Computed values

1. low-density a-InGaZnO4 (ρ = 4.75 g/cm³), Zn atom (bonded to 4 O at 1.85 to 2.05 Å), undefected host, quenched structure no. 6: r²SCAN (remark: such values missed their lab check; a learned potential made the glass; the sign means little, as η is near 1) nuclear quadrupole coupling constant C_Q of ⁶⁷Zn -32.2 MHz, asymmetry parameter of the nuclear quadrupole interaction 0.90
2. amorphous In-Ga-Zn-O (In:Ga:Zn = 3:1:2), Zn atom (bonded to 4 O at 1.91 to 2.08 Å), undefected host, quenched structure no. 6: LAK on r2SCAN geometries (remark: such values missed their lab check; a learned potential made the glass) nuclear quadrupole coupling constant C_Q of ⁶⁷Zn -21.1 MHz
3. amorphous In-Ga-Zn oxide (In:Ga:Zn = 3:2:1), Zn atom (bonded to 4 O; 3.29 Å from the defect) at interstitial H (charge -1; as a hydroxyl; nearest metals Zn at 2.6 Å, Ga at 2.6 Å, In at 2.8 Å, Ga at 2.9 Å and Zn at 3.3 Å): LAK on r2SCAN geometries (remark: such values missed their lab check; a learned potential made the glass; metals trap two of the electrons, and in HSE06 such forms are almost never as stable as charge +1; includes a lasting rearrangement of the glass) nuclear quadrupole coupling constant C_Q of ⁶⁷Zn 23.7 MHz
4. amorphous Ga-Zn-O with Ga:Zn = 1:2, Zn atom (bonded to 4 O at 1.92 to 2.05 Å) (the higher in coupling of 2 such), undefected host, quenched structure no. 2: r²SCAN (remark: such values missed their lab check; a learned potential made the glass) nuclear quadrupole coupling constant C_Q of ⁶⁷Zn 8.9 MHz, asymmetry parameter of the nuclear quadrupole interaction 0.89